Simulation summary

crystal; symmetry; functional; magnetic moment [μB/atom]
Ca2MnPd7P3; I-4m2; r²SCAN; 0.00